| compound | system | theory | remark | ²H C_Q [MHz] | EFG asymmetry parameter η |
|---|---|---|---|---|---|
| amorphous Ga-Zn oxide (Ga:Zn = 2:1) | H atom (neighbours Ga at 1.59 Å (which has 4 O); nearest O at 2.54 and 2.71 Å) at interstitial H (charge -1; as H on metal; nearest metals Ga at 1.6 Å, Zn at 2.5 Å, Zn at 3.0 Å, Zn at 3.1 Å and Zn at 3.2 Å) | LAK on r²SCAN geometries | such values missed their lab check, which had only other elements; a learned potential made the glass; usually not the lowest form at this charge | 0.070 | 0.08 |
| low-density amorphous InGaZnO₄ (5.53 g/cm³) | H atom (neighbours In at 1.69 Å (which has 3 O); nearest O at 2.50 and 2.67 Å) at an O vacancy with one H 2.7 Å away (charge -1; as H on metal; the missing O was bonded to 2 In and 1 Zn; the metals nearest to the vacant site are Zn at 1.7 Å, In at 1.7 Å, In at 2.3 Å, Zn at 3.2 Å and In at 3.3 Å) | LAK on r²SCAN geometries | such values missed their lab check, which had only other elements; a learned potential made the glass; metals trap two of the electrons, and in HSE06 such forms are almost never as stable as charge +1 | 0.072 | 0.04 |
| amorphous mixed oxide of indium, gallium and zinc in the atomic proportions 1:2:1 | H atom (neighbours Ga at 1.65 Å (which has 3 O), In at 2.07 Å (5 O); nearest O at 2.84 and 2.84 Å) at interstitial H (charge -1; as H on metal; nearest metals Ga at 1.7 Å, In at 2.1 Å, Zn at 3.5 Å, Ga at 3.6 Å and Ga at 3.8 Å) | r2SCAN | such values missed their lab check, which had only other elements; a learned potential made the glass; usually not the lowest form at this charge; includes a lasting rearrangement of the glass | 0.081 | 0.02 |
| a-GaZnO (Ga:Zn = 1:1) | H atom (of a hydroxyl; nearest O at 0.974 and 2.05 Å; its O has Zn at 1.96 Å (which has 4 O), Ga at 2.11 Å (5 O), Zn at 2.27 Å (5 O)) at interstitial H (charge -1; as a hydroxyl; nearest metals Zn at 2.4 Å, Zn at 2.5 Å, Ga at 2.6 Å, Ga at 2.8 Å and Zn at 3.0 Å) | LAK on r²SCAN geometries | such values missed their lab check, which had only other elements; a learned potential made the glass; metals trap two of the electrons; includes a lasting rearrangement of the glass | 0.268 | 0.02 |
| a-InZnO (In:Zn = 2:1) | H atom (neighbours In at 1.98 Å (which has 5 O), In at 2.08 Å (4 O); nearest O at 2.63 and 2.67 Å) at an O vacancy holding two H (charge +2; as one H on metal and a hydroxyl; the missing O was bonded to 3 In and 1 Zn; nearest metals In at 2.1 Å, In at 2.1 Å, In at 2.6 Å, Zn at 2.9 Å and In at 3.2 Å) | LAK on r²SCAN geometries | such values missed their lab check, which had only other elements; a learned potential made the glass | 0.030 | 0.59 |
| amorphous In-Ga-Zn oxide (In:Ga:Zn = 1:1:4) | H atom (of a hydroxyl; nearest O at 0.987 and 1.90 Å; its O has Ga at 1.92 Å (which has 4 O), Zn at 2.11 Å (5 O), Zn at 2.19 Å (4 O)) at interstitial H (charge -1; as a hydroxyl; nearest metals Ga at 2.5 Å, Zn at 2.6 Å, Zn at 2.6 Å, Zn at 2.9 Å and Ga at 2.9 Å) | r2SCAN | such values missed their lab check, which had only other elements; a learned potential made the glass; it may ionize in a larger cell; metals trap two of the electrons, and in HSE06 such forms are almost never as stable as charge +1 | 0.229 | 0.04 |
| amorphous mixed oxide of indium, gallium and zinc in the atomic proportions 2:1:2 | H atom (neighbours In at 1.77 Å (which has 4 O), Zn at 1.97 Å (4 O), In at 2.36 Å (4 O); nearest O at 2.45 and 2.62 Å) at an O vacancy with one H 2.2 Å away (charge -1; as H on metal; the missing O was bonded to 3 In and 1 Ga; the metals nearest to the vacant site are Ga at 1.6 Å, In at 2.2 Å, In at 2.5 Å, In at 2.5 Å and Ga at 3.4 Å) | LAK on r²SCAN geometries | such values missed their lab check, which had only other elements; a learned potential made the glass; it may ionize in a larger cell; metals trap two of the electrons, and in HSE06 such forms are almost never as stable as charge +1 | 0.055 | 0.38 |
| amorphous mixed oxide of indium, gallium and zinc in the atomic proportions 3:2:1 | H atom (of a hydroxyl; nearest O at 0.983 and 1.81 Å; its O has Ga at 2.04 Å (which has 5 O), In at 2.19 Å (6 O), In at 2.27 Å (4 O)) at interstitial H (charge -1; as a hydroxyl; nearest metals Ga at 2.5 Å, Ga at 2.6 Å, Ga at 2.6 Å, In at 2.8 Å and In at 2.8 Å) | HSE06 on r²SCAN geometries | such values missed their lab check, which had only other elements; a learned potential made the glass; it may ionize in a larger cell; metals trap two of the electrons, and in HSE06 such forms are almost never as stable as charge +1; includes a lasting rearrangement of the glass | 0.237 | 0.04 |
| a-InZnO (In:Zn = 5:1) | H atom (neighbours In at 1.85 Å (which has 5 O), In at 1.88 Å (5 O); nearest O at 2.62 and 2.67 Å) at interstitial H (charge -1; as H on metal; nearest metals In at 1.9 Å, In at 1.9 Å, In at 3.1 Å, In at 3.3 Å and Zn at 3.4 Å) | HSE06 on r²SCAN geometries | such values missed their lab check, which had only other elements; a learned potential made the glass; usually not the lowest form at this charge | 0.068 | 0.21 |
| amorphous mixed oxide of indium, gallium and zinc in the atomic proportions 1:4:1 | H atom (neighbours Ga at 1.58 Å (which has 3 O), In at 2.41 Å (5 O); nearest O at 2.76 and 2.78 Å) at an O vacancy holding one H (charge +1; as H on metal; the missing O was bonded to 1 In, 2 Ga and 1 Zn; nearest metals Ga at 1.8 Å, In at 2.3 Å, Ga at 2.8 Å, Zn at 2.9 Å and Zn at 3.2 Å) | r2SCAN | such values missed their lab check, which had only other elements; a learned potential made the glass | 0.068 | 0.16 |
| amorphous Ga-Zn oxide (Ga:Zn = 1:5) | H atom (of a hydroxyl; nearest O at 0.975 and 2.21 Å; its O has Zn at 2.02 Å (which has 4 O), Zn at 2.06 Å (5 O), Zn at 2.06 Å (4 O)) at interstitial H (charge +1; as a hydroxyl; nearest metals Zn at 2.4 Å, Zn at 2.4 Å, Zn at 2.5 Å, Zn at 2.6 Å and Zn at 2.8 Å) | HSE06 on r²SCAN geometries | such values missed their lab check, which had only other elements; a learned potential made the glass; includes a lasting rearrangement of the glass | 0.273 | 0.02 |
| amorphous mixed oxide of indium, gallium and zinc in the atomic proportions 3:1:1 | H atom (neighbours Zn at 1.76 Å (which has 3 O), Zn at 1.79 Å (4 O); nearest O at 2.83 and 2.84 Å) at an O vacancy holding one H (charge +1; as H on metal; the missing O was bonded to 2 In and 2 Zn; nearest metals Zn at 1.7 Å, Zn at 1.8 Å, In at 2.5 Å, In at 2.7 Å and Zn at 3.6 Å) | LAK on r²SCAN geometries | such values missed their lab check, which had only other elements; a learned potential made the glass | 0.050 | 0.32 |
| amorphous In-Ga-Zn oxide (In:Ga:Zn = 2:1:3) | H atom (of a hydroxyl; nearest O at 1.039 and 1.48 Å; its O has Zn at 2.06 Å (which has 4 O), In at 2.08 Å (5 O), Zn at 2.26 Å (5 O)) at an O vacancy holding two H (charge +2; as one H on metal and a hydroxyl; the missing O was bonded to 3 In and 1 Zn; nearest metals In at 2.0 Å, Zn at 2.3 Å, In at 2.4 Å, In at 2.8 Å and Zn at 2.8 Å) | LAK on r²SCAN geometries | such values missed their lab check, which had only other elements; a learned potential made the glass | 0.114 | 0.14 |